First-principles data

With r²SCAN+rVV10, we obtain for dipotassium sulfide (K₂S) (P6₃/mmc) a net spin moment of 0.00 μ_B/atom.
With HSE, we obtain for ordered Mg₀.₂₅Cd₀.₇₅Se (P-43m) a computed smallest valence-to-conduction band separation at the same k-point of 2.04 eV and a computed band gap including spin-orbit coupling of 1.90 eV.
Calculations on Au32TeS15 (P-43m) with B3LYP yield a ΔEf of -0.27 eV per atom.
With r²SCAN, we obtain for the (201) surface of RhV (Cmmm) a surface energy of 2.50 J m⁻².
Calculations on Ru₆₃Sb (Fmm2) with r²SCAN yield a crystal density of 12.39 g/cm³, a signed distance to the hull of all other phases (positive above) of 20 meV/atom, an E_coh of 6.22 eV per atom and a DOS(EF) of 0.74 per eV per atom.
With r²SCAN, we obtain for Be₂Pt₃Zn (P4/mmm) a bulk elastic modulus of 215 GPa.
Calculations on DyGeRh (Pnma) with r²SCAN yield a cell volume per atom of 18.6 Å^3/atom.
With r²SCAN, we obtain for RuSi₂₄Ta₁₁ (C2) a bulk elastic modulus of 197 GPa.